{"formula": "GaN", "case": "Mn–F defect pair (Mn_Ga–F_i), charge +2, spin 1/2, about Cs symmetry, nucleus: Ga with 4 N at 1.93 to 2.04 Å, 3.24 Å from the atom with the most spin, mean of 2 alike", "xc": "DD-PBE0 on HSE06 geometries", "remark": "may be spin-contaminated", "quadrupole coupling eQVzz/h of ⁶⁹Ga [MHz]": 27.1, "net spin on the atom (in its Voronoi cell) [electrons]": 0.004}
{"formula": "β-gallium oxide", "sg": "C2/m, #12", "case": "substitutional Tc impurity at the Ga site, charge +2, spin 1, on the Ga site with 6 O at a mean 2.00 Å, about C1 symmetry, nucleus: Ga with 6 O at 1.91 to 2.18 Å, 3.17 Å from the atom with the most spin", "xc": "DD-PBE0 on HSE06 geometries", "quadrupole coupling eQVzz/h of ⁶⁹Ga [MHz]": 13.0, "net spin on the atom (in its Voronoi cell) [electrons]": 0.006}